Computed values

According to HSE, LaPt₂Al (#166) has a minimum optical phonon frequency ω_min at the Γ point (imaginary modes negative) of 89.58 1/cm. At the vdW-DF-cx level, NbMo₄Pt₂Rh (#115) shows an electronic density of states near the Fermi level (within about 0.2 eV) of 0.685 states/eV per atom.